Calculations on Sc3HgN [Pm-3m] with r2SCAN yield a mass density of 6.70 g cm⁻³, a cohesive energy (E_coh) of 4.71 eV/atom and a DOS at EF of 0.162 per eV per atom.
Calculations on Tc3O8 [Pmma] with r2SCAN yield a net magnetization of 0.0 μB/atom.
Calculations on Na2O2 [P-62m] with r2SCAN yield a CV per unit volume at 298 K (r²SCAN, harmonic) of 2.86 MJ/(m³·K).
With r2SCAN, we obtain for GaS [P2/m] a net magnetization of 0.0 μB/atom.